Computed values

Within PBE0-D3(BJ)/SMD//B3LYP-D4, W–O bond cleavage in WO2(OH)-OWO2OH (a cluster model of WO3) by H3PO4 in aqueous solution (3 added explicit waters, c(etchant) = 1 mol/L, via initial addition of the new group to the metal) (remark: this method missed its lab check; includes the metal's uptake of water; the metal may hold too few waters; forms with a further bridge, which can be much lower, were left out) is found to have a Gibbs free energy of the reactant complex relative to the separated reactants at 25 °C of -27.6 kJ mol⁻¹, a first transition-state free energy referenced to the reactants at infinite separation (tungsten–oxygen bond formation, 25 °C) of -20.2 kJ mol⁻¹, a G_rel of the 1st intermediate (intact bond, new metal-bound group other than H2O, T = 25 °C, referenced to separated reactants) of -27.0 kJ mol⁻¹, a Gibbs energy at 25 °C of the second transition state, where the tungsten–oxygen bond forms, referenced to infinitely separated reactants of -10.4 kJ mol⁻¹, a Gibbs free energy change at 25 °C from the separated reactants to the second intermediate, with the bond intact and a new non-water ligand on the metal center of -21.2 kJ mol⁻¹ and a Gibbs free energy of the product complex relative to the separated reactants at 25 °C of -4.5 kJ mol⁻¹. Within DD-PBE0, a-Ga-Zn-O (Ga:Zn = 5:1) containing an F_i defect (fluoride site in the -1 state, F–cation distances 1.95 Å (Ga) and 2.02 Å (Zn), E_F at the CB edge, ref. ½F2) (remark: a learned potential made the glass; not checked against measurements; one site in one model) is found to have an energy required to form the defect in charge state -1 of -4.46 eV. Mg in place of Al at the 180° domain wall on (21-30) in wurtzite AlN (an IDB* with a kink every 2½ cells, whose step moves those kinks, at -2% biaxial strain across the polar axis, charge -1, one defect per 81 Å² of wall) was studied in LDA on r2SCAN+rVV10 geometries (remark: not checked against measurements; uncorrected for its images' field, which can attract the wall), where its barrier to the wall stepping through the defect in the more favorable direction equals 1.094 eV, its harder-direction activation barrier for a domain-wall step across the defect equals 1.104 eV, its overall energy barrier for the domain wall to pass the defect, easier direction equals 1.370 eV and its highest overall energy barrier for domain-wall motion past the defect in the harder direction equals 1.402 eV. Within HSE06, the Cl_O defect in a-In-Ga-Zn-O with a cation ratio of In:Ga:Zn = 5:1:6 (oxygen position formerly bound to one gallium (1.84 Å) and two indium atoms (2.06, 2.16 Å)) (remark: a learned potential made the glass; not checked against measurements; one site in one model; the ion has left its site, so it's more like an interstitial near a neutral vacancy) is found to have a (+/−) charge transition level below the CBM of -0.60 eV. the reaction cyclo[CCCH2CH2CCHCH2CH]* + O* → cyclo[CCCH2CH2CCCH2CH]* + OH* on Rh(211) was studied in rev-vdW-DF2, where its transition-state C–H bond length for the bond being broken equals 1.42 Å, its TS H···O distance (bond formation) equals 1.39 Å, its absolute value of the transition-state imaginary frequency, frozen slab equals 1600 cm⁻¹, its net adsorbate charge at the transition state from Bader analysis equals -1.19 e and its zero-point vibrational energy correction to the forward reaction barrier equals -0.16 eV. Within rev-vdW-DF2, the reaction Co(iPr-dad)2(g) + 37/2 AlH(CH3)2(g) → CoAl(s) + 35/2 AlH2(CH3)(g) + 21/2 CH3CCH(g) + 4 HCN(g) + 14 H2(g) (iPr-dad: 1,4-diisopropyl-1,4-diazabutadiene) (remark: this method missed its lab check, putting depositions too far uphill) is found to have a reaction energy from total electronic energies of 40.96 eV, a Gibbs reaction energy at 200 °C, all gases at 1 bar each of 19.01 eV, a Gibbs reaction energy at 300 °C, all gases at 1 bar each of 15.45 eV and a Gibbs reaction energy at 400 °C, all gases at 1 bar each of 11.93 eV. Within rev-vdW-DF2, the reaction TaI5* + AlI2* → TaI4* + AlI3* on Al-terminated Al3Ta(110) (remark: this method missed its lab check; the top lies below the separated reactants or products) is found to have a barrier height from the separately adsorbed reactants of -0.11 eV. Within r2SCAN+rVV10, polar orthorhombic (Pca21) Hf0.5Zr0.5O2 with Si on 9.38% of the cation sites (zero pressure, one Zr15Hf14Si3O64 SQS) (remark: not checked against measurements) is found to have a lattice constant a of 5.276 Å, a lattice parameter b of 4.985 Å and a c of 5.054 Å.